Ca2AlGeP (space group P21/m) by HSE06 => calculated band gap 0.4 eV
KUSiO5 (space group C2/c, monoclinic) by HSE06 => calculated band gap 3.9 eV
laurite (ruthenium(IV) sulfide) by HSE06 => calculated band gap 1.7 eV; vs observed: band gap = 1.3 eV (indirect)
Cd3CoCl8 (space group R-3m, rhombohedral) by HSE06 => calculated band gap 4.4 eV
CsNpVCl6 (space group P312, trigonal) by HSE06 => calculated band gap 3.8 eV
Ba6P2BrCl3 (space group C2/m, monoclinic) by HSE06 => calculated band gap 0.0 eV
C10H12N4O5S (space group P1, triclinic) by HSE06 => calculated band gap 4.2 eV
C4H16I4N2O2Sn (space group P21/c, monoclinic) by HSE06 => calculated band gap 1.6 eV
Y2Sc4Si3O2 (space group I4/mmm, tetragonal) by r²SCAN => calculated band gap 0.0 eV
C13H14CdCl2N2 (space group P2/c, monoclinic) by HSE06 => calculated band gap 3.8 eV
ZrSb(PO4)3 (space group R3c, rhombohedral) by HSE06 => calculated band gap 4.4 eV
YMnInSe3 (space group Cmcm, orthorhombic) by r2SCAN+rVV10 => calculated band gap 1.5 eV